DFT-r2SCAN predicts that K2COS2·2H2O (P1, No. 1) has an average volume per atom of 15 Å3/atom. DFT-HSE06 gives LuHgAsTe (P3m1) a computed VBM–CBM gap of 0.8 eV. DFT-r2SCAN predicts that PbHgF6 (P-6) has an average volume per atom of 13 Å3/atom. r2SCAN+rVV10 gives In2SiF6 (Fm-3m, No. 225) an average volume per atom of 16 Å3/atom. DFT-r2SCAN predicts that LaRh2Ga3 (P6/mmm) has a formation energy from the elements of -0.8 eV/atom. DFT-r2SCAN gives Li3MgOsO5 (C2/c) an average volume per atom of 9 Å3/atom. r2SCAN+U gives MnCrBr6 (Fdd2, No. 43) an average volume per atom of 29 Å3/atom. DFT-r2SCAN predicts that Ba2Os3Ir9P4 (I4mm) has an average volume per atom of 17 Å3/atom. the learned potential PET-OMATPES, at its own relaxed structure and not DFT's predicts that MnNb2VO6 (R3, No. 146) has an equilibrium volume predicted by a machine-learned interatomic potential of 11.44 Å3/atom, a ML-potential energy of formation for structures optimised with the same potential of -2.395 eV/atom and a MLIP energy above competing phases (MLIP-relaxed structures) of 70 meV/atom. DFT-r2SCAN predicts that SrPdPb2Bi (I4mm, No. 107) has a magnetic moment per atom of 0.0 Bohr magnetons per atom. r2SCAN+rVV10 predicts that platinum dioxide (P-31m, No. 162) (spin polarization neglected) has an average volume per atom of 11 Å3/atom. DFT-PBE predicts that Be4SiB4 (Cc) has a shear modulus G of 180 GPa and a Young modulus of 401 GPa. DFT-PBE gives TiBeSi (P63/mmc) a calculated density of 3.71 g/cm^3, an energy relative to competing phases of -7 meV/atom, a cohesive energy of the solid of 5.06 eV/atom and a total density of states (TDOS) at E_F of 0.26 per eV per atom. DFT-r2SCAN gives InVO3 (Pmmn, No. 59) a calculated density of 3.95 g/cm^3, an energy relative to competing phases of 159 meV/atom and a cohesive energy of the solid of 5.21 eV/atom. DFT-HSE06 gives BaB2O3F2 (C2, No. 5) a formation energy from the elements of -3.0 eV/atom. DFT-r2SCAN gives Rb4NiO3 (Cc, No. 9) a magnetic moment per atom of 0.2 Bohr magnetons per atom.